Calculated properties

With r2SCAN+D3(BJ)-ATM, we obtain for Ba2 Cs1 O5 Ta1 (Immm) a directionally averaged hole effective mass (harmonic mean) of 2.466 m0.